monoclinic HfO2 (#14), La substitutional on Hf (La_Hf), charge +2, spin 3/2, about C1 symmetry, nucleus: Hf with 7 O at 2.05 to 2.18 Å, 7.05 Å from the atom with the most spin | PBEsol on HSE06 geometries (remark: a lower, rearranged state exists; the isotropic part lacks core polarization) | isotropic ¹⁷⁷Hf hyperfine coupling a: -6.39 MHz | axial ¹⁷⁷Hf hyperfine coupling b (A∥ = a + 2b): 0.14 MHz